Simulation summary

compound & symmetry & system & theory & S (n-type, 10²¹ cm⁻³, 600 K, 1/τ ∝ DOS) [μV/K] & Seebeck coefficient α with DOS-proportional scattering at a p-type doping level of 10²¹ cm⁻³ and 600 K [μV/K] \\
\hline
CuBS2 & I-42d & temperature: 600, bands: hse06, doping: 21 & Boltzmann transport with scattering in proportion to the density of states (r2SCAN's bands fitted to HSE06's, with spin-orbit coupling) & -23 & 36 \\